DFT (r2SCAN) gives a Mn interstitial in hafnium (P6$_{3}$/mmc) a magnetic moment of Mn of 0 μB, a relaxation volume of 15.1 Å³ and a shortest Mn-Hf distance of 2.40 Å.

rev-vdW-DF2 predicts that the band of the Si-H stretch of SiH bonded to three Si (4 modes per cell) beside the reacting site before the step SiCl4(g) → SiCl3* + Cl* (at two bonded surface atoms (bare Si and bare Si)) on otherwise H-saturated Si(110) surface (1.3 nm² surface cell) has a harmonic wavenumber (intensity-weighted mean) of 2070 cm-1.